At the Stillinger-Weber (force field) level, Cd6S3SeTe2 (P3m1, no. 156) shows a volume of 28.1 A^3/atom.